Calculated properties

Q: What does PET-OMat-S (machine-learned potential) give for TaNbP2 (Pmm2) (+1.5% biaxial strain in the (010) plane)?
A: The lowest ω_opt(Γ) (< 0 if imaginary) is 78.64 1/cm.

Q: What does HISS give for intermetallic CaPdAl6 (P4/mmm, tetragonal) ((001)-plane biaxial strain: -2.4%)?
A: The D(E) averaged from about 0.2 eV below to about 0.2 eV above EF is 0.232 states/eV per atom and the half-trace of the in-plane stress tensor (compression negative) is -1.813 GPa.